| Compound | Space group | Method | Calculated minimum direct band gap [eV] | Calculated E_g^SOC [eV] |
|---|---|---|---|---|
| orthorhombic Na5InTe3 | Pnma | HSE06 | 2.38 | 2.18 |